Calculated properties

Within r2SCAN molecular dynamics, the recoil ejection of Cl from the surface of Si₀.₅Ge₀.₅(100)-(2×1):H, one H per dimer atom, with an Cl areal density of 4.9 nm⁻² replacing H (kick along the outward normal to the Cl atom, which has 1 Cl-Ge bond to the surface and is outermost, 1.22 nm² cell at 0 K) (remark: not checked against measurements) is found to have a threshold recoil energy of 3.92 eV and a ratio of the threshold recoil energy to the frozen-atom removal energy of 1.09.